## gaseous V(NtBu)I3, name: (tert-butylimido)triiodovanadium
ωB97M-V//ωB97X-D3(BJ) results
remark: not checked against measurements
ionization energy (adiabatic): 8.80 eV

## gaseous TeH(NHtBu), name: (tert-butylamido)hydridotellurium
CCSD(T)//ωB97X-D3(BJ) results
remark: not checked against measurements; the ion is at best metastable
ionization energy (adiabatic): 7.56 eV

## gaseous Ti(OMe)2(OSiMe3), name: dimethoxo(trimethylsiloxo)titanium
ωB97M-V//ωB97X-D3(BJ) results
remark: not checked against measurements
ionization energy (adiabatic): 6.71 eV

## gaseous Mn(CO)(CNMe), name: carbonyl(methyl isocyanide)manganese
ωB97M-V//ωB97X-D3(BJ) results
remark: not checked against measurements
ionization energy (adiabatic): 5.03 eV

## gaseous [ZnBr2]2, name: zinc dibromide dimer
r2SCAN-D4//ωB97X-D3(BJ) results
remark: not checked against measurements; this method's vertical and adiabatic electronic energies are in an impossible order, so at least one is poor
ionization energy (adiabatic): 9.92 eV